We ran GFN1-xTB (tight binding) on Ge3Si11 in Imm2 (+3% uniaxial strain along [100]) (remark: doubtful: the gap is so narrow that the bands may be inverted) and found that its hole effective mass (harmonic mean over directions) is 0.291 m0.

We ran PBE+D3(BJ) on AgAlS2 in #156 and found that its hole effective mass (harmonic mean over directions) is 0.746 m0.

When Sc5InN6 in #10 (+2.4% biaxial strain in the (001) plane) is calculated with DFT-PBE, the hole effective mass (harmonic mean over directions) is 0.431 m0, the strain energy per atom is 18.04 meV/atom and the half-trace of the in-plane stress tensor (compression negative) is 9.855 GPa.

We ran revTPSS on ordered CdS0.6Se0.4 in #160 and found that its hole effective mass (harmonic mean over directions) is 0.270 m0.

When LaPb2TaO6 in #12 (+2.4% biaxial strain in the (001) plane) is calculated with DFT-PBE, the hole effective mass (harmonic mean over directions) is 0.851 m0.

When Ga5AlP6 in #156 (-0.5% uniaxial strain along [1-100]) is calculated with GLLB-SC, the hole effective mass (harmonic mean over directions) is 0.309 m0.

When Mg4ZrSnO8 in F-43m is calculated with PBE+U (remark: doubtful), the hole effective mass (harmonic mean over directions) is 1.127 m0.

When Pb6SeTe5 in #164 (-2% uniaxial strain along [11-20]) is calculated with LAK (remark: doubtful), the hole effective mass (harmonic mean over directions) is 0.137 m0.

When Zn2GeSiN4 in Pc (-1.5% uniaxial strain along [001], other dimensions held) is calculated with DFT-PBE, the hole effective mass (harmonic mean over directions) is 1.095 m0, the strain energy per atom is 2.557 meV/atom and the tension-positive uniaxial stress is -4.734 GPa.

We ran DFT (r2SCAN) on defect chalcopyrite ZnIn2Te4 and found that its hole effective mass (harmonic mean over directions) is 0.250 m0.

We ran DFT (r2SCAN) on CsTlCl3 in Fm-3m (+1% uniaxial strain along [110]) (remark: doubtful) and found that its hole effective mass (harmonic mean over directions) is 0.607 m0.

When Ga2AlBN4 in #25 is calculated with r2SCAN+D4, the hole effective mass (harmonic mean over directions) is 1.486 m0.

We ran DFT-PBEsol on a freestanding sheet of AlSe (+1.5% uniaxial strain along a shortest lattice vector, other dimensions held) and found that its hole effective mass (harmonic mean over directions) is 0.748 m0, its strain energy per atom is 1.155 meV/atom and its 2D uniaxial stress σ (positive in tension) is 0.616 N/m.

When InAlO3 in #194 (at 4.5 GPa) is calculated with DFT-PBEsol, the hole effective mass (harmonic mean over directions) is 1.445 m0.

We ran DFT-PBEsol on SrGeS3 in #160 (remark: doubtful: the gap is so narrow that the bands may be inverted) and found that its hole effective mass (harmonic mean over directions) is 0.865 m0.

We ran mBJ on Zn2SiO4 phase II (-1.5% biaxial strain in the (001) plane) and found that its hole effective mass (harmonic mean over directions) is 3.640 m0.

We ran DFT (r2SCAN) on ordered In0.25Al0.75N in #8 (+3% uniaxial strain along [010], other dimensions held) and found that its hole effective mass (harmonic mean over directions) is 1.431 m0, its strain energy per atom is 10.36 meV/atom and its tension-positive uniaxial stress is 9.572 GPa.

When portlandite (CaH2O2) (+1.5% biaxial strain in the (0001) plane) is calculated with PBEsol+D3(BJ), the hole effective mass (harmonic mean over directions) is 1.233 m0.

When Sr2HfSnO6 in P4/m is calculated with DFT-PBEsol, the hole effective mass (harmonic mean over directions) is 1.105 m0, the isotropic shear modulus μ (Hill approximation) is 96.43 GPa, the isotropic Young's modulus in the Voigt–Reuss–Hill (VRH) scheme is 241.1 GPa, the elastic constant C11 is 260.1 GPa and the elastic constant C12 is 98.32 GPa.

We ran PBE+D3(BJ) on AlB7N8 in #44 (remark: doubtful) and found that its hole effective mass (harmonic mean over directions) is 1.259 m0.

We ran DFT-PBEsol on ordered BaZr0.75Ti0.25O3 in #123 (remark: doubtful) and found that its hole effective mass (harmonic mean over directions) is 1.384 m0.

We ran GLLB-SC on CuGaI4 in #82 (+2.25% biaxial strain in the (001) plane, other dimensions held) and found that its hole effective mass (harmonic mean over directions) is 0.726 m0.

When KRuSn2O6 in #123 is calculated with SCAN, the hole effective mass (harmonic mean over directions) is 0.948 m0 and the max. atomic spin moment ms is 3.789 μ_B.

We ran WC on TiO2 in P3121 (-1% uniaxial strain along [0001]) (remark: doubtful: the cells may differ in a second way, such as a distortion that only some of them made, so their differences needn't come from the stated change) and found that its hole effective mass (harmonic mean over directions) is 2.086 m0, its strain energy per atom is -9.815 meV/atom and its tension-positive uniaxial stress is 1.718 GPa. In the lab, unstrained TiO2 (anatase, I41/amd) shows a hole mass of 0.8 m_e (298 K).